DFT results

[PBEsol] W2TiSiC4 [P3m1]: near-Fermi-level density of states (DOS, window half-width ≈ 0.2 eV) = 0.461 states/eV per atom, Hill-averaged shear modulus GH = 61.20 GPa, VRH-averaged elastic modulus E = 167.9 GPa, elastic tensor component C11 = 306.1 GPa, elastic tensor component C12 = 168.6 GPa, elastic tensor component C13 = 169.2 GPa
[HSE06] cubic Mn₃Rh [Pm3̄m, cubic], (111) surface plane, slab thickness = 4.1 Å: near-Fermi-level density of states (DOS, window half-width ≈ 0.2 eV) = 0.861 states/eV per atom
[vdW-DF-cx] orthorhombic RuIrCo₃ [Imm2, orthorhombic], (010) surface plane, slab thickness = 3.5 Å: near-Fermi-level density of states (DOS, window half-width ≈ 0.2 eV) = 1.789 states/eV per atom, DOS spin polarization near EF = -32.56 %, maximum local spin moment = 1.474 Bohr magnetons
[HISS] orthorhombic SrAgZn₂In [Imm2, orthorhombic]: near-Fermi-level density of states (DOS, window half-width ≈ 0.2 eV) = 0.431 states/eV per atom
[HSE06] trigonal RhCoCu₂Al₆ [P3m1, trigonal]: near-Fermi-level density of states (DOS, window half-width ≈ 0.2 eV) = 0.237 states/eV per atom
[HISS+SOC] YPdNiIn, thin film exposing the (110) face, ≈9-Å-thick layer: near-Fermi-level density of states (DOS, window half-width ≈ 0.2 eV) = 0.438 states/eV per atom
[r²SCAN+D3(BJ)] hexagonal Hf₃O [P6₃22, hexagonal], (112̄0) surface plane, slab thickness = 8.3 Å: near-Fermi-level density of states (DOS, window half-width ≈ 0.2 eV) = 0.876 states/eV per atom
[PBEsol] MoFe2B4 [Immm], (001) surface, 12.5 Å film: near-Fermi-level density of states (DOS, window half-width ≈ 0.2 eV) = 0.511 states/eV per atom, DOS spin polarization near EF = -47.69 %, maximum local spin moment = 1.619 Bohr magnetons
[HSE06] calcium iridate, thin film exposing the (001) face, ≈10-Å-thick layer: near-Fermi-level density of states (DOS, window half-width ≈ 0.2 eV) = 0.350 states/eV per atom
[N12] orthorhombic Mg₅ZnGa₆ [Immm, orthorhombic], (001) surface plane, slab thickness = 12.7 Å (remark: doubtful): near-Fermi-level density of states (DOS, window half-width ≈ 0.2 eV) = 0.365 states/eV per atom
[r²SCAN+SOC] tetragonal NbSiSb [P4/nmm, tetragonal], (101) surface plane, slab thickness = 13.3 Å: near-Fermi-level density of states (DOS, window half-width ≈ 0.2 eV) = 0.538 states/eV per atom
[r²SCAN] Ir3Cu2 [R-3m], (10-11) surface, 9.2 Å film: near-Fermi-level density of states (DOS, window half-width ≈ 0.2 eV) = 1.090 states/eV per atom
[optB88-vdW] orthorhombic Pd₂Ge₃ [Pnma, orthorhombic], (001) surface plane, slab thickness = 6.3 Å: near-Fermi-level density of states (DOS, window half-width ≈ 0.2 eV) = 0.479 states/eV per atom
[rVV10] tetragonal Ni₅GeS₂ [I4/mmm, tetragonal]: near-Fermi-level density of states (DOS, window half-width ≈ 0.2 eV) = 0.687 states/eV per atom, Hill-averaged shear modulus GH = 35.06 GPa, VRH-averaged elastic modulus E = 89.08 GPa, elastic tensor component C11 = 164.4 GPa, elastic tensor component C12 = 47.16 GPa, elastic tensor component C13 = 34.04 GPa
[HSE06] Au5Zn2Al2 [C2/m], (010) surface, 4.4 Å film: near-Fermi-level density of states (DOS, window half-width ≈ 0.2 eV) = 0.225 states/eV per atom
[PBEsol] tetragonal Ni₂CuAl [I4/mmm, tetragonal], (100) surface plane, slab thickness = 3.7 Å: near-Fermi-level density of states (DOS, window half-width ≈ 0.2 eV) = 0.581 states/eV per atom